crystal; system; functional; remark; result
amorphous phase of In-Ga-Zn-O with 1:3:2 cation stoichiometry; "O atom (bonded to 2 In and 1 Ga; 2.66 Å from the defect) at an O vacancy holding two H (charge 0; as two H on metals; the missing O was bonded to 2 In, 1 Ga and 1 Zn; nearest metals In at 1.6 Å, Ga at 1.8 Å, Zn at 2.7 Å, In at 3.3 Å and Ga at 3.8 Å)"; r²SCAN; "such values missed their lab check; a learned potential made the glass; the structure isn't a minimum in HSE06; includes a lasting rearrangement of the glass"; "¹⁷O quadrupole coupling C_Q (eQV_zz/h) 5.13 MHz; quadrupole asymmetry parameter η 0.36"
amorphous InGaZnO4 (cooled at 270 K/ps); O atom (bonded to 2 In and 1 Ga at 1.87 to 2.15 Å), defect-free, quenched sample 7; r²SCAN with semicore states; "such values missed their lab check; a learned potential made the glass"; ¹⁷O quadrupole coupling C_Q (eQV_zz/h) 5.28 MHz